Simulation summary

crystal, space group, system, theory, remark, ideal strength under uniaxial strain (first maximum of the true stress) [GPa], engineering tensile strain at peak stress [%], ideal-strength-to-longitudinal-modulus ratio (σ_ideal/M)
C (carbon), Fd-3m, "in uniaxial strain normal to (110), lateral lattice held", DFT (r2SCAN), not checked against measurements; in r2SCAN an instability sets in before the peak, 118.7, 24, 0.098